First-principles data

Crystal  System  Functional  Remark  ¹¹⁵In quadrupolar coupling constant C_Q [MHz]
a-InGaZnO$_{4}$ obtained at a quenching rate of 270 K ps⁻¹  In atom (bonded to 5 O; 3.40 Å from the defect) at interstitial H (charge -1; as a hydroxyl; nearest metals Zn at 2.6 Å, In at 2.6 Å, In at 2.7 Å, Ga at 3.0 Å and In at 3.4 Å)  HSE06 on r2SCAN geometries  such values missed their lab check, which had only other elements; a learned potential made the glass; metals trap two of the electrons, and in HSE06 such forms are almost never as stable as charge +1  -289